trivanadium heptaoxide (V₃O₇) in C2/c by r2SCAN+U shifted to the HSE06 gap → long-wavelength refractive index 2.26, ε_inf 5.12, n at 589 nm 2.37, optical anisotropy Δn in the long-wavelength limit 0.084, birefringence Δn at 589 nm 0.094, absorption threshold for vertical transitions at α = 1 μm⁻¹ 2.80 eV
elpasolite-type (NH₄)₂NaInF₆ by r2SCAN shifted to the HSE06 gap → long-wavelength refractive index 1.45, ε_inf 2.09, n at 589 nm 1.45, Abbe number 91, absorption threshold for vertical transitions at α = 1 μm⁻¹ 7.89 eV, calculated absorption onset relative to the band gap 0.31 eV
CoTiNbO6 in P42nm by r2SCAN+U shifted to the HSE06 gap → long-wavelength refractive index 2.47, ε_inf 6.08, n at 589 nm 2.60, optical anisotropy Δn in the long-wavelength limit 0.167, birefringence Δn at 589 nm 0.188, absorption threshold for vertical transitions at α = 1 μm⁻¹ 3.22 eV
La₃Bi₅O₁₂ in I-43m by r2SCAN shifted to the HSE06 gap → long-wavelength refractive index 2.15, ε_inf 4.60, n at 589 nm 2.23, Abbe number 19, absorption threshold for vertical transitions at α = 1 μm⁻¹ 3.91 eV, calculated absorption onset relative to the band gap 0.00 eV
Rb2Ca2BiP in P4mm by r2SCAN+rVV10 shifted to the HSE06 gap → long-wavelength refractive index 2.48, ε_inf 6.13, n at 589 nm 2.95, optical anisotropy Δn in the long-wavelength limit 0.001, birefringence Δn at 589 nm 0.118, absorption threshold for vertical transitions at α = 1 μm⁻¹ 1.80 eV
Fr₂PdBr₆ in Fm-3m by r2SCAN+rVV10 shifted to the HSE06 gap → long-wavelength refractive index 2.23, ε_inf 4.96, n at 589 nm 2.94, absorption threshold for vertical transitions at α = 1 μm⁻¹ 2.11 eV, calculated absorption onset relative to the band gap 0.50 eV, absorption threshold for vertical transitions at α = 10 μm⁻¹ 2.27 eV
PmInSnBr₆ in P-31c by r2SCAN+rVV10 shifted to the HSE06 gap → long-wavelength refractive index 2.10, ε_inf 4.42, n at 589 nm 2.23, optical anisotropy Δn in the long-wavelength limit 0.052, birefringence Δn at 589 nm 0.063, Abbe number 12
C12H8CuN6O7 in C2/c by r2SCAN+rVV10 shifted to the HSE06 gap → long-wavelength refractive index 1.77, ε_inf 3.14, n at 589 nm 1.81, optical anisotropy Δn in the long-wavelength limit 0.341, birefringence Δn at 589 nm 0.373, Abbe number 24
Li₆Ge₂O₇ in P2₁/c by r2SCAN shifted to the HSE06 gap → long-wavelength refractive index 1.66, ε_inf 2.75, n at 589 nm 1.68, optical anisotropy Δn in the long-wavelength limit 0.010, birefringence Δn at 589 nm 0.011, Abbe number 54
Zn₂GeAs₄ in Pnma by r2SCAN shifted to the HSE06 gap → long-wavelength refractive index 3.60, ε_inf 12.9, n at 589 nm 4.25, optical anisotropy Δn in the long-wavelength limit 0.030, birefringence Δn at 589 nm 0.594, absorption threshold for vertical transitions at α = 1 μm⁻¹ 1.37 eV
C₁₆H₁₀F₁₀KNO in P-1 by r2SCAN+rVV10 shifted to the HSE06 gap → long-wavelength refractive index 1.65, ε_inf 2.71, n at 589 nm 1.69, optical anisotropy Δn in the long-wavelength limit 0.306, birefringence Δn at 589 nm 0.363, Abbe number 20
Ba3ReO5Cl2 in Cmcm by r2SCAN shifted to the HSE06 gap → long-wavelength refractive index 1.85, ε_inf 3.44, n at 589 nm 1.89, optical anisotropy Δn in the long-wavelength limit 0.030, birefringence Δn at 589 nm 0.040, absorption threshold for vertical transitions at α = 1 μm⁻¹ 2.68 eV
Gd₂OSe₂ in Pnma by r2SCAN shifted to the HSE06 gap → long-wavelength refractive index 2.50, ε_inf 6.25, n at 589 nm 2.67, optical anisotropy Δn in the long-wavelength limit 0.168, birefringence Δn at 589 nm 0.221, absorption threshold for vertical transitions at α = 1 μm⁻¹ 2.84 eV
Ca₃Ga₄O₉ in Cmm2 by r2SCAN shifted to the HSE06 gap → long-wavelength refractive index 1.77, ε_inf 3.13, n at 589 nm 1.80, optical anisotropy Δn in the long-wavelength limit 0.033, birefringence Δn at 589 nm 0.033, Abbe number 41
Ra₂LuTaO₆ in Fm-3m by r2SCAN shifted to the HSE06 gap → long-wavelength refractive index 2.04, ε_inf 4.17, n at 589 nm 2.08, Abbe number 39, absorption threshold for vertical transitions at α = 1 μm⁻¹ 5.12 eV, calculated absorption onset relative to the band gap 0.00 eV
Bi₄TeS₅ in C2/m by r2SCAN shifted to the HSE06 gap + SOC → long-wavelength refractive index 5.31, ε_inf 28.2, n at 589 nm 3.39, optical anisotropy Δn in the long-wavelength limit 1.915, birefringence Δn at 589 nm 0.854, absorption threshold for vertical transitions at α = 1 μm⁻¹ 0.37 eV
PH₄At in P4/nmm by r2SCAN shifted to the HSE06 gap + SOC → long-wavelength refractive index 2.22, ε_inf 4.91, n at 589 nm 2.36, optical anisotropy Δn in the long-wavelength limit 0.043, birefringence Δn at 589 nm 0.052, Abbe number 11
TlAsS₂O₈ in R-3 by r2SCAN shifted to the HSE06 gap → long-wavelength refractive index 1.88, ε_inf 3.52, n at 589 nm 1.92, optical anisotropy Δn in the long-wavelength limit 0.009, birefringence Δn at 589 nm 0.008, Abbe number 30
FrAuBr₃ in I4/mmm by r2SCAN+rVV10 shifted to the HSE06 gap → long-wavelength refractive index 3.17, ε_inf 10.1, optical anisotropy Δn in the long-wavelength limit 1.476, birefringence Δn at 589 nm 1.020, absorption threshold for vertical transitions at α = 1 μm⁻¹ 0.89 eV, calculated absorption onset relative to the band gap 0.04 eV
LaNiPuO₆ in P-31c by r2SCAN+U shifted to the HSE06 gap → long-wavelength refractive index 2.28, ε_inf 5.18, n at 589 nm 2.44, optical anisotropy Δn in the long-wavelength limit 0.092, birefringence Δn at 589 nm 0.135, absorption threshold for vertical transitions at α = 1 μm⁻¹ 2.78 eV
Mg₃₀CrTiO₃₂ in P4/mmm by r2SCAN+U shifted to the HSE06 gap → long-wavelength refractive index 1.74, ε_inf 3.03, n at 589 nm 1.76, optical anisotropy Δn in the long-wavelength limit 0.003, birefringence Δn at 589 nm 0.004, absorption threshold for vertical transitions at α = 1 μm⁻¹ 3.49 eV
RbCeCuSe₃ in Cmcm by r2SCAN+rVV10 shifted to the HSE06 gap → long-wavelength refractive index 2.61, ε_inf 6.79, n at 589 nm 3.30, optical anisotropy Δn in the long-wavelength limit 0.459, birefringence Δn at 589 nm 1.018, absorption threshold for vertical transitions at α = 1 μm⁻¹ 1.84 eV
C₇H₁₃Cl₂N₃OPt in P-1 by r2SCAN+rVV10 shifted to the HSE06 gap → long-wavelength refractive index 1.80, ε_inf 3.24, n at 589 nm 1.84, optical anisotropy Δn in the long-wavelength limit 0.277, birefringence Δn at 589 nm 0.321, Abbe number 24
CaRuO₄ in P-1 by r2SCAN shifted to the HSE06 gap → long-wavelength refractive index 2.32, ε_inf 5.38, n at 589 nm 2.53, optical anisotropy Δn in the long-wavelength limit 0.153, birefringence Δn at 589 nm 0.245, absorption threshold for vertical transitions at α = 1 μm⁻¹ 2.34 eV
CaSF in I4/mmm by r2SCAN shifted to the HSE06 gap → long-wavelength refractive index 1.90, ε_inf 3.61, n at 589 nm 1.94, optical anisotropy Δn in the long-wavelength limit 0.166, birefringence Δn at 589 nm 0.179, Abbe number 30
HoMoB₄ in Pbam by r2SCAN shifted to the HSE06 gap → long-wavelength refractive index 5.37, ε_inf 28.8, n at 589 nm 3.85, optical anisotropy Δn in the long-wavelength limit 0.496, birefringence Δn at 589 nm 0.293, absorption threshold for vertical transitions at α = 1 μm⁻¹ 0.65 eV
BOS in P1 by r2SCAN+rVV10 shifted to the HSE06 gap → long-wavelength refractive index 2.04, ε_inf 4.16, n at 589 nm 2.13, optical anisotropy Δn in the long-wavelength limit 0.709, birefringence Δn at 589 nm 0.843, absorption threshold for vertical transitions at α = 1 μm⁻¹ 3.32 eV
CsSn₂Cl₅ in I4/mcm by r2SCAN+rVV10 shifted to the HSE06 gap → long-wavelength refractive index 2.01, ε_inf 4.05, n at 589 nm 2.09, optical anisotropy Δn in the long-wavelength limit 0.064, birefringence Δn at 589 nm 0.091, Abbe number 17
YScIn₂O₆ in R3 by r2SCAN shifted to the HSE06 gap → long-wavelength refractive index 1.98, ε_inf 3.93, n at 589 nm 2.02, optical anisotropy Δn in the long-wavelength limit 0.047, birefringence Δn at 589 nm 0.050, Abbe number 34
LiScTeSe in P3m1 by r2SCAN+rVV10 shifted to the HSE06 gap → long-wavelength refractive index 2.62, ε_inf 6.84, n at 589 nm 3.00, optical anisotropy Δn in the long-wavelength limit 0.284, birefringence Δn at 589 nm 0.571, absorption threshold for vertical transitions at α = 1 μm⁻¹ 2.36 eV
MnInF₃ in Pm-3m by r2SCAN+U shifted to the HSE06 gap → long-wavelength refractive index 1.88, ε_inf 3.53, n at 589 nm 1.95, Abbe number 18, absorption threshold for vertical transitions at α = 1 μm⁻¹ 4.16 eV, calculated absorption onset relative to the band gap 0.21 eV
Co₂HTeO₆ in P1 by r2SCAN+U shifted to the HSE06 gap → long-wavelength refractive index 2.02, ε_inf 4.09, n at 589 nm 2.09, optical anisotropy Δn in the long-wavelength limit 0.141, birefringence Δn at 589 nm 0.159, Abbe number 22